DFT results

| crystal | space group | functional | remark | formation energy [eV/atom] | lab value |
|---|---|---|---|---|---|
| tetragonal InRh2Ta2 | I4/mmm, no. 139 | PET-OMAD-S (machine-learned potential) | - | -0.44 | - |
| tetragonal In2Zn2RhPdTi2 | P-4m2, no. 115 | PET-OMat-S (machine-learned potential) | - | -0.36 | - |
| Na3Ir3Se5S | Cm | hybrid DFT (HSE06) | - | -0.78 | - |
| orthorhombic Zr3HfN4 | Pmmm, no. 47 | DFT (LDA) | doubtful: it includes the strain energy of another functional's geometry | -2.19 | - |
| tetragonal Zn2NiRu | P4/mmm, no. 123 | r2SCAN+rVV10 | - | -0.06 | - |
| orthorhombic CaCO3 (calcium carbonate) | Imm2, no. 44 | BEEF-vdW | - | -2.30 | CaCO3 (calcite, R-3c): formation enthalpy = -1206.9 kJ/mol, or -2.5017 eV/atom |
| Pb3HfTi2O9 | P4mm | DFT (PBEsol) | - | -2.43 | - |
| orthorhombic Cr3Nb | Immm, no. 71 | WC | - | 0.12 | - |
| tetragonal Pd2InAu | P4mm, no. 99 | r2SCAN+D3(BJ)-ATM | - | -0.33 | - |
| tetragonal CdKCl2Br | P4/mmm, no. 123 | SCAN+rVV10 | - | -1.63 | - |
| Cu2In | Fd-3m | DFT (r2SCAN) | - | -0.03 | Cu2In (η, P63/mmc): formation enthalpy = -24 kJ/mol |
| tetragonal IrRuHfSi2 | I-4m2, no. 119 | MACE-MPA-0 (machine-learned potential) | - | -0.84 | - |
| orthorhombic Ta2AlScO8 | Imm2, no. 44 | DFT (PBEsol) | - | -3.11 | - |
| monoclinic WMgS4 | C2/c, no. 15 | DFT (r2SCAN) | doubtful: it includes the strain energy of another functional's geometry | -0.80 | - |
| CdSbP | C2 | LAK | doubtful: it includes the strain energy of another functional's geometry | -0.06 | - |
| Sr2Co2GaGe | P4mm | r2SCAN-L | doubtful: it relaxed to a cell whose proportions differ from the given one's by over 8% | -0.30 | - |